ordered Ba0.5Sr0.5RuO3 in Imm2, orthorhombic / MACE-MPA-0 (machine-learned potential) / volume: 13.0 Å³/atom